Q: What does r2SCAN+rVV10 give for the etch step (*Si)Ge(OH)3 + HF(g) + H2O(g) → *SiH + GeF(OH)3(g) + H2O(g) (HF breaking the last Ge-Si back bond, with H2O as the proton's relay) on Si(111):H with one H per top Si (in-plane supercell area: 1.15 nm2) (remark: this method missed its lab check on barriers)?
A: The energy barrier from the adsorbed state is 2.26 eV, the ETS − E_separated reactants is 1.06 eV and the reverse activation energy from the adsorbed products is 1.90 eV.

Task: estimate the ωB97M-V//r2SCAN+rVV10 with a CCSD(T) cluster correction result for the reaction O-SiH3* + N2O → O-SiH2(OH)* + N2 (oxidant's insertion; following O-H* + SiH3(NiPr2) → O-SiH3* + HNiPr2; the grafted Si is bonded to one O of the surface) on SiO₂(101) surface (α-cristobalite) bearing 4.9 OH/nm² as single silanols (1.63 nm² simulation cell) (remark: not checked against measurements).
Answer: energy barrier measured from the adsorbed state 2.17 eV, ETS − E(separated reactants) 1.87 eV, reverse activation energy from the adsorbed products 6.71 eV and overall energy barrier including desorption (largest rise from any state to a later one) 2.17 eV